Calculated properties

According to PBEsol+DMFT on the frontier bands at 600 K, paramagnetic, NaLaCoWO6 (space group P21) (kelvin: 600) has a paramagnetic gap from DMFT on the frontier bands of 1.2 eV, a persistent local magnetic moment along one axis in the paramagnetic state (frontier-band DMFT) of 3 μB and an instantaneous local magnetic moment along one axis from DMFT on the frontier bands of 2.99 μB. At the PBEsol+DMFT on the frontier bands at 600 K, paramagnetic level, Rb<sub>2</sub>MnO<sub>4</sub> (space group C2/m, monoclinic) (kelvin: 600) shows a paramagnetic gap from DMFT on the frontier bands of 4.4 eV, a persistent local magnetic moment along one axis in the paramagnetic state (frontier-band DMFT) of 1 μB and an instantaneous local magnetic moment along one axis from DMFT on the frontier bands of 1 μB. According to r2SCAN+DMFT on the frontier bands at 600 K, paramagnetic, Rb3FeO4 (space group Fmm2) (bands: r2scan, kelvin: 600) has a paramagnetic gap from DMFT on the frontier bands of 4.5 eV, a persistent local magnetic moment along one axis in the paramagnetic state (frontier-band DMFT) of 3 μB and an instantaneous local magnetic moment along one axis from DMFT on the frontier bands of 3 μB. At the PBEsol+DMFT on the frontier bands at 600 K, paramagnetic level, cubic perovskite BaVO<sub>3</sub> (kelvin: 600) shows a paramagnetic gap from DMFT on the frontier bands of 0.0 eV, a m*/m<sub>band</sub> (DMFT on the frontier bands) of 1.9, a linear specific heat coefficient γ per mole of formula units from dynamical mean-field theory applied to the frontier bands of 7.9 mJ/(mol K²), a persistent local magnetic moment along one axis in the paramagnetic state (frontier-band DMFT) of 0.4 μB and an instantaneous local magnetic moment along one axis from DMFT on the frontier bands of 1.02 μB. At the PBEsol+DMFT on the frontier bands at 600 K, paramagnetic level, CaMoO<sub>3</sub> (space group Pnma, orthorhombic) (kelvin: 600) shows a paramagnetic gap from DMFT on the frontier bands of 0.0 eV, a m*/m<sub>band</sub> (DMFT on the frontier bands) of 4.9, a linear specific heat coefficient γ per mole of formula units from dynamical mean-field theory applied to the frontier bands of 32.1 mJ/(mol K²), a persistent local magnetic moment along one axis in the paramagnetic state (frontier-band DMFT) of 1.6 μB and an instantaneous local magnetic moment along one axis from DMFT on the frontier bands of 1.82 μB. At the r2SCAN+DMFT on the frontier bands at 600 K, paramagnetic level, orthorhombic Y2TcS4 (space group Cmc21) (bands: r2scan, kelvin: 600) shows a paramagnetic gap from DMFT on the frontier bands of 0.0 eV, a persistent local magnetic moment along one axis in the paramagnetic state (frontier-band DMFT) of 0.7 μB and an instantaneous local magnetic moment along one axis from DMFT on the frontier bands of 1.02 μB. Experiment gives VO2 (monoclinic) a band gap of 0.7 eV (semiconducting phase below 67 C). According to r2SCAN+DMFT on the frontier bands at 600 K, paramagnetic, VO<sub>2</sub> (space group Pmn2<sub>1</sub>, orthorhombic) (bands: r2scan, kelvin: 600) has a paramagnetic gap from DMFT on the frontier bands of 1.2 eV, a persistent local magnetic moment along one axis in the paramagnetic state (frontier-band DMFT) of 1 μB and an instantaneous local magnetic moment along one axis from DMFT on the frontier bands of 1 μB. When LaTiO3 (orthorhombic perovskite, Pnma) is measured, the band gap is 0.2 eV (Mott gap). According to PBEsol+DMFT on the frontier bands at 600 K, paramagnetic, orthorhombic LaTiO<sub>3</sub> (space group Pnma, orthorhombic) (kelvin: 600) has a paramagnetic gap from DMFT on the frontier bands of 0.8 eV, a persistent local magnetic moment along one axis in the paramagnetic state (frontier-band DMFT) of 1 μB and an instantaneous local magnetic moment along one axis from DMFT on the frontier bands of 1 μB. According to PBEsol+DMFT on the frontier bands at 600 K, paramagnetic, KCrF<sub>3</sub> (space group Pm-3m, cubic) (kelvin: 600) has a paramagnetic gap from DMFT on the frontier bands of 4.0 eV, a persistent local magnetic moment along one axis in the paramagnetic state (frontier-band DMFT) of 4 μB and an instantaneous local magnetic moment along one axis from DMFT on the frontier bands of 3.99 μB. At the r2SCAN+DMFT on the frontier bands at 600 K, paramagnetic level, KCrO2 (space group R-3m) (bands: r2scan, kelvin: 600) shows a paramagnetic gap from DMFT on the frontier bands of 5.0 eV, a persistent local magnetic moment along one axis in the paramagnetic state (frontier-band DMFT) of 3 μB and an instantaneous local magnetic moment along one axis from DMFT on the frontier bands of 2.99 μB. According to PBEsol+DMFT on the frontier bands at 600 K, paramagnetic, NaZr2VF11 (space group C2/m) (kelvin: 600) has a paramagnetic gap from DMFT on the frontier bands of 6.2 eV, a persistent local magnetic moment along one axis in the paramagnetic state (frontier-band DMFT) of 3 μB and an instantaneous local magnetic moment along one axis from DMFT on the frontier bands of 3 μB. At the r2SCAN+DMFT on the frontier bands at 600 K, paramagnetic level, K<sub>2</sub>MnO<sub>4</sub> (space group Pnma, orthorhombic) (bands: r2scan, kelvin: 600) shows a paramagnetic gap from DMFT on the frontier bands of 4.2 eV and a persistent local magnetic moment along one axis in the paramagnetic state (frontier-band DMFT) of 1 μB. According to PBEsol+DMFT on the frontier bands at 600 K, paramagnetic, LuTiO<sub>3</sub> perovskite (bands: pbesol, kelvin: 600) has a paramagnetic gap from DMFT on the frontier bands of 1.9 eV, a persistent local magnetic moment along one axis in the paramagnetic state (frontier-band DMFT) of 1 μB and an instantaneous local magnetic moment along one axis from DMFT on the frontier bands of 1 μB. At the PBEsol+DMFT on the frontier bands at 600 K, paramagnetic level, NaMnSi<sub>2</sub>O<sub>6</sub> pyroxene (kelvin: 600) shows a paramagnetic gap from DMFT on the frontier bands of 6.2 eV, a persistent local magnetic moment along one axis in the paramagnetic state (frontier-band DMFT) of 4 μB and an instantaneous local magnetic moment along one axis from DMFT on the frontier bands of 4 μB. At the PBEsol+DMFT on the frontier bands at 600 K, paramagnetic level, Ni(OH)3·H2O (space group Pc) (kelvin: 600) shows a paramagnetic gap from DMFT on the frontier bands of 1.8 eV, a persistent local magnetic moment along one axis in the paramagnetic state (frontier-band DMFT) of 1 μB and an instantaneous local magnetic moment along one axis from DMFT on the frontier bands of 1.01 μB. At the r2SCAN+DMFT on the frontier bands at 600 K, paramagnetic level, CuSbF<sub>7</sub> (space group Imma, orthorhombic) (bands: r2scan, kelvin: 600) shows a paramagnetic gap from DMFT on the frontier bands of 4.6 eV, a persistent local magnetic moment along one axis in the paramagnetic state (frontier-band DMFT) of 1 μB and an instantaneous local magnetic moment along one axis from DMFT on the frontier bands of 1 μB.